First-principles data

Formula, Symmetry, Case, Functional, Result
AgAt, F-43m, -, GGA-PBEsol, calculated smallest valence-to-conduction band gap at the same k-point 0.290 eV
zincblende manganese monoselenide, -, -, r²SCAN, bulk modulus B 57 GPa
BaSrLa2CoTe2O12, R3, -, HSE06, magnetization M 0.2 μB per atom
BiIn₁₀Au₄, "P1̄, triclinic", -, r²SCAN+SOC, density of electronic states g(E) within roughly 0.4 eV on either side of the Fermi level 0.341 states/eV per atom
Ba₂KSbO, "C2/m, monoclinic", -, GGA-PBEsol, calculated bandgap energy 0.2 eV
Ga₃Pd₄Ca₂Sb, "P4̄m2, tetragonal", "neutral missing Ga atom (4-fold site), 30-atom host supercell, chemical potentials taken from the elemental phases", PET-MAD-S 1.6 (machine-learned potential), defect formation enthalpy ΔHf 0.9 eV
Ta5Pd, P4/mmm, "neutral H interstitial, 24-atom cell, from the pure elements", r²SCAN, defect formation enthalpy ΔHf -0.3 eV
Ta2Cr2O11, R-3m, "sheet, 2 layers", rVV10, IP 8.5 eV